Computed values

## PbSnSTe (C2/m, #12)
PET-MAD-S 1.6 (machine-learned potential) results
incompressibility: 45 GPa

## AlSbO₄ (P3₁21, #152)
PET-MAD-S 1.6 (machine-learned potential) results
mean atomic volume: 15.5 Å³ per atom